First-principles data

InGaAl₃N₅ in R3m, No. 160 by PBEsol => electron band mass 0.23 m_e
ScAl₃C₃ in P6₃/mmc, No. 194 by evGW@r2SCAN => calculated smallest valence-to-conduction band gap at the same k-point 2.649 eV